DFT results

Crystal, System, Functional, Remark, Result
"methylated amorphous SiO2 (a model of SiOCH), with 2.8 Si-CH3 and 1.4 OH per nm²", "reaction O-H* + HfCp2Me2 → O-Hf(C5H5)Me2* + CpH (HfCp2Me2 = bis(cyclopentadienyl)dimethylhafnium), 1.45 nm² cell", optB88-vdW//r2SCAN+rVV10, r2SCAN+rVV10 missed its lab check on barriers; one patch of a glass that a learned potential made; the slab may have a lower form, activation barrier relative to the adsorbed state 1.08 eV; transition-state energy referenced to the reactants at infinite separation 0.15 eV
β-Si3N4(0001) with 6.0 Cl and 6.0 NH per nm², "etch step (*N)2(*NH)SiCl + HF(g) → (*N)2(*NH)SiF + HCl(g) (HF replacing Cl), 1.50 nm² cell", HSE06-D3(BJ)//r2SCAN+rVV10 with a ωB97M-V cluster correction, r2SCAN+rVV10 missed its lab check on barriers, E_a (from the adsorbed state) 1.79 eV; ΔE‡ measured from the separated reactants 1.64 eV; E(TS) − E(adsorbed products) 2.40 eV
otherwise hydrogen-covered germanium (001)-(2×1) surface, "reaction H2Se(g) → SeH* + H* (dissociative adsorption) at the two atoms of one dimer (bare Ge and bare Ge), cell cross-section 2.56 nm² parallel to the surface", rev-vdW-DF2//r2SCAN+rVV10, r2SCAN+rVV10 missed its lab check on barriers, E_a from the adsorbed state 0.13 eV; apparent barrier referenced to separated reactants -0.51 eV; barrier for the reverse reaction 1.18 eV
otherwise H-covered Ge/Si(001)-(2×1) with 1 ML Ge, "reaction SiHCl* → Si* + HCl(g) (elimination from an adsorbed fragment; the group's Cl leaves with one of its own H atoms) bridging neighbouring atoms of two dimers in one row (Ge and Ge), cell cross-section 2.36 nm² parallel to the surface", RPBE//r2SCAN+rVV10, not checked against measurements, energy barrier 2.36 eV; reverse activation barrier measured from the adsorbed final state 0.80 eV
H-passivated Si(100)-2×1 with each dimer atom bonded to one H, "reaction Hf(NEtMe)4 → Hf(NEtMe)3* + NEtMe* (opening one of the surface's Si-Si bonds; Hf(NEtMe)4 = tetrakis(ethylmethylamido)hafnium), cell footprint 1.18 nm²", r2SCAN+rVV10, this method missed its lab check on barriers; crowded by its periodic images, activation barrier relative to the adsorbed state 1.25 eV; transition-state energy referenced to the reactants at infinite separation 0.46 eV
a-Al2O3 slab with 7.2 surface OH per nm², "reaction butanal → C4H7O* + H* (as an enolate), cell footprint 1.11 nm²", HSE06-D3(BJ)//r2SCAN+rVV10, r2SCAN+rVV10 missed its lab check on barriers; includes a surface proton's move; one patch of a glass that a learned potential made; the slab has a lower form, activation barrier relative to the adsorbed state 1.07 eV
Cl-passivated Si(001)-(2×1) with +3.0% biaxial in-plane strain, "reaction C (second layer) + Si (top layer) → C (top layer) + Si (second layer) (direct exchange between the top two layers; the two bonded atoms swap places directly, with no adatom or vacancy to help), cell cross-section 2.51 nm² parallel to the surface", r2SCAN+rVV10, not checked against measurements, energy barrier 2.41 eV; barrier for the back reaction out of an intermediate 1.30 eV
bare MgO(100), "etch step CH2F2(g) → CH2F (on 1 Mg and 1 O) + F (on 1 Mg) (CH2F2 breaking its C-F bond), 1.41 nm² cell", RPBE//r2SCAN+rVV10, not checked against measurements, E_a (from the adsorbed state) 2.28 eV; ΔE‡ measured from the separated reactants 2.42 eV; reverse activation barrier 2.38 eV; effective barrier (largest energy rise from an earlier to a later state along the pathway) 2.42 eV
"Cu2O(100) surface bearing 5.6 bridging OH groups per nm², representing the native oxide of copper", "reaction Hf(NO3)4 → Hf(NO3)3* + NO3*, cell footprint 1.43 nm²", optB88-vdW//r2SCAN+rVV10, r2SCAN+rVV10 missed its lab check on barriers, activation barrier relative to the adsorbed state 1.34 eV; transition-state energy referenced to the reactants at infinite separation -0.38 eV
bare TiN(100), "reaction [C5H4N]* + Mo(PhEt)2 → [C5H4N]Mo(PhEt)* + PhEt (Mo(PhEt)2 = bis(ethylbenzene)molybdenum) at a full inhibitor layer of pyridine (bound by pyridine → C5H4N* + ½ H2; 4.5 per nm²), 1.78 nm² cell", rev-vdW-DF2//r2SCAN+rVV10, "not checked against measurements; from a constrained structure, not a true saddle; its electronic state is in doubt", activation barrier relative to the adsorbed state 6.17 eV
pristine amorphous HfO2, "reaction HfCl4 → HfCl3* + Cl* (dissociative adsorption), calculated in a cell of 1.19 square nanometers", r2SCAN+rVV10, this method missed its lab check on barriers; a lower path may exist; one patch of a glass that a learned potential made, activation energy E_a measured from the adsorbed state 0.50 eV; E(TS) − E(separated reactants) -2.32 eV; activation energy of the backward reaction 0.31 eV